clean GaP(110) slab, reaction GaCl3(g) → GaCl2* + Cl* (dissociative adsorption; GaCl2 goes to the P atom and Cl to the Ga atom) at two bonded surface atoms (bare Ga and bare P), 1.25 nm² cell by r²SCAN+rVV10 => ΔZPE (adsorbed reactants → transition state) -0.01 eV, zero-point energy correction to the transition-state energy relative to the separated reactants 0.02 eV, zero-point correction to the adsorption energy of the unreacted molecule 0.03 eV, zero-point energy correction to ΔE_rxn (separated reactants → product) 0.02 eV
silicon-doped GaSb (F-43m) with a dopant concentration of 2.7×10²⁰ atoms/cm³ (1.56% of the gallium replaced), periodic array of neutral dopants, at the undoped r2SCAN+rVV10 lattice, no spin-orbit coupling by LAK on r²SCAN geometries (remark: not checked against measurements) => L-valley energy relative to the conduction band minimum in the undoped host 0.129 eV, doping-induced shift of the L valley relative to the conduction band edge 0.073 eV, position of the conduction band's Δ minimum (k = 0.81 ΓX) with respect to E_c before doping 0.464 eV, dopant-induced change in the offset from the band edge of the conduction valley at 0.81 of the Γ–X line 0.054 eV
SiHCl3 on an unpassivated rutile TiO2(110) surface, coverage 0.87 per nm², reacted: split into SiHCl2 (on O and Ti) and Cl (on Ti), 1 Si-Cl bond opened by RPBE-D3//r²SCAN+rVV10 (remark: not checked against measurements; depends on the slab's thickness; other products may be lower) => reaction energy for chemisorption from the gas, with reaction at the surface (negative = exothermic) -1.72 eV
initially bare Si-Co-Si-trilayer-terminated CoSi2(111) after adsorption of 0.9 I per nm², 1.10 nm² cell by r²SCAN+rVV10 => avg. Bader partial charge prior to modification, surface Co binding 1 added I -1.03 e, q_Co from Bader analysis, averaged over surface Co with 1 bonded added I, after modification -0.81 e, average backbond length to Si before the modification for surface Co bound to 1 of the added I (intact backbonds only) 2.287 Å, mean bond distance from surface Co carrying 1 added I to its back-bonded Si neighbours, intact bonds, after modification 2.329 Å
β-Si3N4 (#176), complex of a silicon-on-nitrogen antisite and a silicon-on-nitrogen antisite, charge +1, spin 1/2, on the N site with 3 Si at a mean 1.73 Å and the N site with 3 Si at a mean 1.73 Å, about C3 symmetry, nucleus: N with 3 Si at 1.78 Å, 2.94 Å from the atom with the most spin by HSE06 hybrid DFT (remark: this charge is never the stable one) => ¹⁴N Fermi contact hyperfine constant 6.67 MHz, ¹⁴N anisotropic hyperfine constant b (A∥ = a + 2b) 2.92 MHz, ¹⁴N quadrupole coupling constant e²qQ/h -1.53 MHz, EFG asymmetry (V_xx − V_yy)/V_zz 0.00, Voronoi atomic spin population ρ 0.055 electrons, integrated s spin density inside the atomic PAW sphere 0.003 electrons
monoclinic HfO2 (P21/c), La on Hf's site next to W on Hf's site, charge +2, spin 1/2, about C1 symmetry, nucleus: O with 1 O at 2.09 Å and 4 Hf at 2.19 to 2.56 Å, with the most spin by r²SCAN on HSE06 geometries => ¹⁷O C_Q -6.90 MHz, Voronoi atomic spin population ρ 0.472 electrons
interstitial H in amorphous Ga-Zn oxide (Ga:Zn = 5:1), 174-atom sample no. 5 by HSE06 + transition-state theory with r²SCAN prefactors (remark: a learned potential made the glass; the activation energy is too high, to judge by measurements) => log₁₀ D_eff (cm² s⁻¹) at 100 °C, accounting for trapping in charge state -1, with the Fermi level at the conduction-band minimum -17.1
In-Ga-Zn oxide (amorphous, 2:3:1 metal atomic ratio), Ga atom (bonded to 4 O; 3.92 Å from the defect) at interstitial H (charge -1; as H on metal; nearest metals Ga at 1.5 Å, Ga at 2.5 Å, Ga at 2.7 Å, In at 2.9 Å and In at 3.2 Å) by LAK on r²SCAN geometries (remark: such values missed their lab check; a learned potential made the glass; usually not the lowest form at this charge) => gallium-71 quadrupolar coupling C_Q 11.3 MHz
C (Fd-3m), S on C's site next to a vacancy of C, net spin 1 μB at charge -1 and 0 μB at charge -2 by HISS (remark: such values missed their lab check) => energy released on relaxing charge state -1 from the equilibrium geometry of charge state -2 to its own 0.24 eV, Huang–Rhys factor on the q = -1 potential energy surface, starting from the q = -2 structure 3.7, effective phonon energy ħΩ in charge state -1, along the -1/-2 configuration coordinate 63 meV, energy released on relaxing charge state -2 from the equilibrium geometry of charge state -1 to its own 0.20 eV, Huang–Rhys factor on the q = -2 potential energy surface, starting from the q = -1 structure 3.6, effective phonon energy ħΩ in charge state -2, along the -1/-2 configuration coordinate 57 meV
Si3N4 on the polar faces of Al0.25Ga0.75N, N atom (bonded to 2 H at 1.01 to 1.04 Å and 2 Si at 1.77 to 1.93 Å; 4.1 Å from the defect's centre; 1.4 Å into the amorphous Si3N4 from the interface at the N face (000-1) of Al0.25Ga0.75N) at an N vacancy (charge +3; 3.7 Å into the amorphous Si3N4 from the interface at the N face (000-1) of Al0.25Ga0.75N) in a stack by HSE06 ΔSCF (remark: atoms' shifts narrowly missed their lab check; one small model of the interface; includes a wider rearrangement of the stack; atoms move off their sites; a bond of the stack has broken) => N 1s core-level shift relative to the same atom in the defect-free structure 2.95 eV
cleavage of the Hf-N bond by aqueous F⁻ in the Hf(OH)3-NH2 cluster model of an oxidized Hf nitride surface, 3 further explicit waters, etchant at 1 mol/L, a path on which the metal first binds the new group by ωB97M-V/SMD//B3LYP-D4 (remark: this method missed its lab check; includes the metal's uptake of water; the metal may hold too few waters) => ΔE_elec of the reactant complex vs. separated reactants -186.3 kJ/mol, electronic energy of the first transition state (Hf-F bond formation) relative to the separated reactants -164.6 kJ/mol, ΔE_el of the intermediate vs. separated reactants (scissile bond intact, new non-aqua ligand on the metal) -216.2 kJ/mol, E_el(TS2, Hf–N cleavage) − E_el(separated reactants) -175.5 kJ/mol, electronic energy of the product complex relative to the isolated reactants -203.7 kJ/mol
a free-standing (101) film of 6 cation layers cut from tetragonal (P42/nmc) ZrO2, indexed on a 3.6 × 3.6 × 5.2 Å cell, bare, doped with 1 La for Zr and 1 F for O per 45 Å² cell, dopants in the middle layers by r²SCAN+rVV10 (remark: not checked against measurements) => mean effective coordination number (ECoN) of La 7.9, average La bond length 2.435 Å, average q_Bader(La) 2.16 e, ⟨CN⟩(F–cation) 3, average F bond length 2.260 Å, average q_Bader(F) -0.81 e
4H-SiC (#186), complex of a silicon-on-carbon antisite and oxygen at an interstitial site, on the quasi-cubic site of C, net spin 1 μB at charge +3 and 0 μB at charge +2 by r2SCAN meta-GGA (remark: one charge is never the lowest (negative U); one charge would lose its carrier to a band; such values missed their lab check) => energy released on relaxing charge state +3 from the equilibrium geometry of charge state +2 to its own 0.43 eV, Huang–Rhys factor on the q = +3 potential energy surface, starting from the q = +2 structure 9.3, effective phonon energy ħΩ in charge state +3, along the +3/+2 configuration coordinate 40 meV, energy released on relaxing charge state +2 from the equilibrium geometry of charge state +3 to its own 0.51 eV, Huang–Rhys factor on the q = +2 potential energy surface, starting from the q = +3 structure 10, effective phonon energy ħΩ in charge state +2, along the +3/+2 configuration coordinate 43 meV
Hf0.5Zr0.5O2 in the polar orthorhombic (Pca2₁) phase with anion-site N (3.12%) and compensating vacancies on 1.56% of the O sites, (111) film at 0% biaxial strain, one quasi-random Hf16Zr16O61N2 cell, uniform polarization reversal through the tetragonal structure by r²SCAN+rVV10 (remark: this method missed its lab check; real films switch at far lower fields) => intrinsic coercive field from the maximum slope of the switching path, forward 12.7 MV/cm, intrinsic coercive field from max. dE/dP along the path, backward switching 9.6 MV/cm
cyclo[C(CH)CCCCH(O)](ads) → CHC(C)CH(O)CC(ads) on Ir(100) by rev-vdW-DF2 (remark: this method missed its lab check) => activation barrier relative to the adsorbed reactant 0.79 eV
alpha-Al2O3 (#167), complex of a gallium atom occupying an aluminum lattice site and a magnesium atom occupying an aluminum lattice site, charge 0, spin 1/2, about C1 symmetry, nucleus: O with 4 Al at 1.88 to 2.03 Å, 2.48 Å from the atom with the most spin by HSE06 hybrid DFT => isotropic hyperfine parameter a for ¹⁷O -19.8 MHz, ¹⁷O anisotropic hfi parameter (A∥ − a)/2 -25.6 MHz, ¹⁷O C_Q -1.03 MHz, EFG asymmetry (V_xx − V_yy)/V_zz 0.84, Voronoi atomic spin population ρ 0.147 electrons, integrated s spin density inside the atomic PAW sphere 0.004 electrons